Computed values

formula & space group & system & method & remark & result & experiment \\
\hline
SrZrAu2 & P4/mmm & on the lattice of SrZrPt2 & r²SCAN+SOC & - & DOS near E$_F$ (about ±0.2 eV) 0.792 states/eV per atom; Fermi-surface average of v$_F$ 3.631 10⁵ m/s & - \\
2H-TaTe2 & P63/mmc & - & MACE-MPA-0 (machine-learned potential) & doubtful: it includes the strain energy of another functional's geometry & formation energy from the elements -0.4 eV atom⁻¹ & - \\
high-temperature hexagonal barium aluminate & - & - & HSE06+BSE & - & index of refraction n at a wavelength of 589 nm accounting for electron-hole attraction 1.793 & BaAl2O4 (P63): refractive index 1.683 (at 589 nm) \\
In4AlP5 & I-4m2 & - & GFN1-xTB (tight binding) & - & mean atomic volume 25 Å^3/atom & - \\
Mg3Ru2Ag & P4/mmm & - & GGA-PBEsol & - & intraband plasma frequency ω$_p$ (E ∥ c) 4.243 eV; direction-averaged ρλ 10.29 10⁻¹⁶ Ω m²; (ρλ)_ab 9.121 10⁻¹⁶ Ω m²; ρ$_{0λ}$ along c 13.83 10⁻¹⁶ Ω m²; Voigt-Reuss-Hill Poisson ratio ν$_{VRH}$ 0.305 & - \\
La$_2$Rh$_4$NiPdB$_2$ & I4/mmm, No. 139 & -3% strain applied along the [001] axis & r²SCAN+rVV10+SOC & - & mean atomic volume 15 Å^3/atom & - \\
D022 VNi$_3$ & - & - & SG4 & without LO-TO splitting & highest-frequency Γ mode without LO–TO splitting 279 cm-1 & - \\
Na$_2$ThAs$_2$ & P$\bar{3}$m1, No. 164 & biaxial ε$_∥$ = +2.4%, (11$\bar{2}$0) plane & r²SCAN+SOC & - & mean atomic volume 27 Å^3/atom & - \\